Task: estimate the r²SCAN result for rhombohedral Y-Mo-Ru compound Y2MoRu3 in R-3m, #166.
Answer: elastic constant (C11) 236 GPa, elastic constant (C12) 127 GPa, elastic constant (C13) 121 GPa, elastic constant (C33) 281 GPa, elastic constant (C44) 33.5 GPa and elastic constant (C14) 6.2 GPa

Q: What does r²SCAN give for orthorhombic Co-Ni compound Co3Ni13 in Amm2, #38?
A: The elastic constant (C11) is 358 GPa, the elastic constant (C12) is 131 GPa, the elastic constant (C13) is 166 GPa, the elastic constant (C22) is 389 GPa, the elastic constant (C23) is 139 GPa and the elastic constant (C33) is 362 GPa.

Task: estimate the r²SCAN result for tetragonal Sr-Pd-Zn compound SrPd2Zn4 in P42/mnm, #136.
Answer: elastic constant (C11) 106 GPa, elastic constant (C12) 73.9 GPa, elastic constant (C13) 77.0 GPa, elastic constant (C33) 144 GPa, elastic constant (C44) 36.5 GPa and elastic constant (C66) 37.6 GPa

Q: What does r²SCAN give for tetragonal Ru-Pt-Ga compound RuPtGa2 in P4/mmm, #123?
A: The elastic constant (C11) is 283 GPa, the elastic constant (C12) is 199 GPa, the elastic constant (C13) is 152 GPa, the elastic constant (C33) is 340 GPa, the elastic constant (C44) is 63.0 GPa and the elastic constant (C66) is 80.0 GPa.